Calculated properties

Formula	Symmetry	System	Method	Remark	Result
B2 RuZr	Pm-3m, no. 221	neutral ruthenium monovacancy (V_Ru), 32-atom cell	r²SCAN	-	density of states within about 0.4 eV of the Fermi level 0.356 states/eV per atom
MoTaSe4	Pmmn, no. 59	-	r2SCAN+rVV10	doubtful	density of states within about 0.4 eV of the Fermi level 0.453 states/eV per atom
Ti2TaSi3C6	P3m1, no. 156	substitutional bismuth impurity at the titanium site (Bi_Ti) (site 2 of 2), 1 in 6	PBE	doubtful: the average over energy may be far from the value at the Fermi level itself, and can even change the other way	density of states within about 0.4 eV of the Fermi level 0.204 states/eV per atom
C49 titanium disilicide	-	-	PBEsol+SOC	-	density of states within about 0.4 eV of the Fermi level 0.293 states/eV per atom
MoN (molybdenum mononitride)	P3m1, no. 156	-	PW91	-	density of states within about 0.4 eV of the Fermi level 0.563 states/eV per atom
Ge2Si3C3Sn2	R3m, no. 160	-	PBE	-	density of states within about 0.4 eV of the Fermi level 0.106 states/eV per atom
Si3C	P3m1, no. 156	-	WC	-	density of states within about 0.4 eV of the Fermi level 0.199 states/eV per atom
NiSe2	Pa-3	B substituting for Se, 1 in 16	PBE	-	density of states within about 0.4 eV of the Fermi level 0.572 states/eV per atom
ordered PtGe0.375Si0.625	Cm, no. 8	-	r²SCAN	-	density of states within about 0.4 eV of the Fermi level 0.239 states/eV per atom
Nb2TaTiN4	P3m1, no. 156	under +1.5% of biaxial strain in the (0001) plane	r²SCAN	-	density of states within about 0.4 eV of the Fermi level 0.303 states/eV per atom
NiSi (nickel monosilicide)	Pmmn, no. 59	neutral nickel monovacancy (V_Ni), 32-atom cell	r2SCAN+rVV10	-	density of states within about 0.4 eV of the Fermi level 0.282 states/eV per atom
ordered W0.5Mo0.5N	P-6m2, no. 187	substitutional oxygen impurity at the nitrogen site (O_N), under +1% of biaxial strain in the (0001) plane, 25% O	r²SCAN	-	density of states within about 0.4 eV of the Fermi level 0.555 states/eV per atom
ZrMoN2	P-6m2	-	AM05	-	density of states within about 0.4 eV of the Fermi level 0.527 states/eV per atom
HfZrNbN3	Imm2	neutral Nb-on-Hf antisite, 30-atom cell	r2SCAN+D3(BJ)-ATM	-	density of states within about 0.4 eV of the Fermi level 0.307 states/eV per atom
WNbSe4	P-6m2, no. 187	neutral selenium monovacancy (V_Se) (next to 3 W), 24-atom cell	rev-vdW-DF2	-	density of states within about 0.4 eV of the Fermi level 0.476 states/eV per atom
BaIn2SiGe	I4mm	-	PBEsol	-	density of states within about 0.4 eV of the Fermi level 0.393 states/eV per atom
VPtSe2Te2	Pm	As substituting for Se (next to 2 Pt and 1 V), 1 in 8	PBE+D3(BJ)	-	density of states within about 0.4 eV of the Fermi level 0.466 states/eV per atom; spin polarisation near the Fermi level 42.74 %; net spin moment of the cell 3.745 μB; largest spin moment on one atom 1.050 μB
B1 vanadium carbide	-	substitutional sulfur impurity at the carbon site (S_C), 1 in 16	PBEsol	-	density of states within about 0.4 eV of the Fermi level 0.487 states/eV per atom
TaNb3Se8	P2/m	Sb substituting for Nb (site 1 of 2), 1 in 6	PBE	-	density of states within about 0.4 eV of the Fermi level 0.525 states/eV per atom
Pd6GeSi2	P3, no. 143	neutral nitrogen at an interstitial site (N_i), 27-atom cell	SCAN	-	density of states within about 0.4 eV of the Fermi level 0.256 states/eV per atom
TiBiO3	P4mm, no. 99	-	r²SCAN	-	density of states within about 0.4 eV of the Fermi level 0.493 states/eV per atom
CuGaS2 (copper gallium sulfide)	Pmn21, no. 31	substitutional germanium impurity at the gallium site (Ge_Ga), 25% Ge	r²SCAN	doubtful	density of states within about 0.4 eV of the Fermi level 0.213 states/eV per atom
RhIr3As4I4	-	isolated sheet	LDA	-	density of states within about 0.4 eV of the Fermi level 0.589 states/eV per atom
In (indium)	R-3m, no. 166	neutral monovacancy (V_In), 27-atom cell	r²SCAN	doubtful	density of states within about 0.4 eV of the Fermi level 0.458 states/eV per atom